Simulation summary

According to HSE06 on r2SCAN geometries, vacancy-mediated Ag diffusion in tantalum(III) nitride [#187] (Ta-site substitutional–vacancy pair, vacancy also on the Ta site) (remark: not checked against measurements; a hybrid on so coarse a k-mesh is unreliable in a metal; activation energies built on it missed their lab check) has an activation energy for migration within the (001) plane of 3.49 eV. At the GGA-PBEsol level, an adsorbed Al atom on the mixed Al–Zr termination of L1_2-ordered Al3Zr(111) (unreconstructed surface) (remark: the same calculation in r2SCAN missed its lab check on pure metals' adatoms) shows a barrier height for migration of 0.32 eV and an activation energy for diffusion (formation + migration), stoichiometric crystal at 300 °C of 1.31 eV. According to r2SCAN meta-GGA, a single Si vacancy at the mixed Pd/Si-terminated Pd2Si(10-10) surface (Fe2P type) (ideal surface with the energetically preferred termination) (remark: this method missed its lab check on pure metals' adatoms; the crystal distorts easily, so it may depend on the cell) has a diffusion barrier Em along [001] of 1.42 eV and a diffusion activation energy Q = E_f + Em along [001], stoichiometric crystal at 300 °C of 2.00 eV. At the RPBE level, the Ru vacancy on Ru/Si-terminated Pnma Ru2Si(100) (ideal surface with the energetically preferred termination) (remark: the same calculation in r2SCAN missed its lab check on pure metals' adatoms; a lower form of the defect may exist; may depend on the cell's size; may include the magnetism of the slab's underside; uses lower magnetic states in which it wasn't relaxed; this ideal face wouldn't be stable in equilibrium) shows a diffusion barrier Em along [010] of 0.22 eV. At the HSE06 hybrid DFT level, diffusion of the interstitial H along the Σ19 (331)[1-10] symmetric tilt grain boundary in diamond-cubic Si (defect charge state +1) (remark: not checked against measurements; no finite-size charge correction) shows a diffusion barrier along [1-10] of 0.75 eV, a diffusion barrier along [11-6] of 0.93 eV and a minimum migration barrier over directions, relative to the bulk value of 0.25 eV. At the GGA-PBEsol level, the Al vacancy on Ca-terminated I4/mmm Al4Ca(001) (ideal surface with the energetically preferred termination) (remark: the same calculation in r2SCAN missed its lab check on pure metals' adatoms; this ideal face wouldn't be stable in equilibrium) shows a barrier height for migration of 2.19 eV and an activation energy for diffusion (formation + migration), stoichiometric crystal at 300 °C of 3.26 eV. At the PBEsol on r2SCAN geometries level, vacancy-mediated Ni diffusion in ditantalum carbide [#164] (Ta-site substitutional–vacancy pair, vacancy also on the Ta site) (remark: not checked against measurements; activation energies built on it missed their lab check) shows an activation energy for migration within the (001) plane of 3.28 eV, an upper bound on the migration barrier for three-dimensional diffusion of 4.65 eV and a peak energy of the highest impurity–vacancy exchange step, measured from the most strongly bound impurity–vacancy pair of 2.22 eV. According to GGA-PBEsol, the Si adatom on NiSi(101) (MnP prototype, Si-terminated) (most stable of the surface-atom displacements tried in the original surface cell) (remark: the same calculation in r2SCAN missed its lab check on pure metals' adatoms; a lower path may exist; this form of the face wouldn't be stable in equilibrium) has a migration energy Em for motion across [010] of 0.98 eV. At the GGA-PBEsol level, diffusion of the interstitial H along the Σ3 (111)[1-10] symmetric tilt grain boundary in CsCl-type NiAl (remark: not checked against measurements) shows a diffusion barrier along [1-10] of 0.83 eV, a diffusion barrier along [11-2] of 0.83 eV, a minimum migration barrier over directions, relative to the bulk value of 0.27 eV and a migration barrier in the easiest direction minus the bulk's, plus the segregation energy of -0.35 eV. According to RPBE, a native Ti interstitial (Ti_{i}) in titanium disilicide [#70] (a < b < c) (remark: the same calculation in r2SCAN missed its lab check on diffusion in compounds) has an energy barrier for migration in the a direction, Em of 0.86 eV, an activation energy for diffusion along a (formation + migration), stoichiometric crystal at 300 °C of 4.66 eV, an Em along b of 0.96 eV, an E_f + Em for diffusion along [010], stoichiometric crystal at 300 °C of 4.76 eV, a c-axis migration barrier of 0.86 eV and an Ea of diffusion along [001], formation energy included, stoichiometric material at 300 °C of 4.66 eV. At the r2SCAN meta-GGA level, the F–vacancy pair moving on the O sublattice in tetragonal germanium(IV) oxide (path: the lowest for long-range travel along one line, charge +3) (remark: the pair may not be bound; not checked against measurements) shows a barrier height for migration of 1.73 eV. According to r2SCAN meta-GGA, Co diffusing interstitially in columbium [#229] (remark: not checked against measurements; activation energies built on it missed their lab check) has a migration barrier in all three dimensions of 0.05 eV. At the GGA-PBEsol level, the bcc Mo(110) surface vacancy (unreconstructed surface) (remark: the same calculation in r2SCAN missed its lab check on pure metals' adatoms) shows a diffusion barrier Em along [001] of 1.31 eV, an activation energy for diffusion parallel to [001] (sum of formation and migration energies) of 2.85 eV, a migration energy Em for motion across [001] of 1.31 eV and an activation energy Q for diffusion across the [001] direction, including formation and migration of 2.85 eV. At the GGA-PBEsol level, the Mo adatom on Al-terminated A15 Mo3Al(110) (ideal surface with the energetically preferred termination) (remark: the same calculation in r2SCAN missed its lab check on pure metals' adatoms; this ideal face wouldn't be stable in equilibrium) shows a diffusion barrier Em along [001] of 0.95 eV and a diffusion activation energy Q = E_f + Em along [001], stoichiometric crystal at 300 °C of 2.05 eV. At the r2SCAN meta-GGA level, Mo diffusing interstitially in tantalum nitride (Ta4N3) [#139] (ordered alloy) (remark: not checked against measurements; a lower path may be missing) shows a migration barrier in all three dimensions of 2.55 eV and a dissolution energy of Mo at the rate-limiting saddle point (reference: bulk molybdenum) of 10.92 eV. At the PBEsol on r2SCAN geometries level, Ag diffusing interstitially in hafnium(III) nitride [#225] (remark: not checked against measurements) shows a migration barrier in all three dimensions of 1.81 eV, a dissolution energy of Ag at the rate-limiting saddle point (reference: bulk silver) of 12.74 eV, an energy cost of the true interstitial over the most stable form, where it replaces a host atom on its site of 1.33 eV and an activation energy for migration as a true interstitial, with no stop on a host atom's site of 0.48 eV.